- trigonal Cd$_3$N$_2$ (P$\bar{3}$m1): PBEsol calculated VBM–CBM gap 0.0 eV